Formula & Symmetry & System & Functional & Result \\
\hline
monoclinic Al$_{3}$Cu$_{4}$Ir$_{3}$ & #10 & - & DFT-PBEsol & DOS near E$_{F}$ (about ±0.2 eV) 0.475 states/eV per atom; Hill shear modulus 60.10 GPa; modulus of elasticity (Hill average) 162.3 GPa; Hill-averaged Poisson ratio 0.350; v$_{L}$ (polycrystal) 4.816 km/s; transverse acoustic velocity v$_{T}$ in polycrystalline form 2.311 km/s \\
YPd6Cu6 & C2/m & neutral Pd-on-Cu antisite (site 2 of 2), 26-atom cell & DFT-r2SCAN & mean radial shift ⟨Δr⟩ of the defect's first neighbours (negative if inward) 0.050 Å; maximum host-atom displacement 0.069 Å \\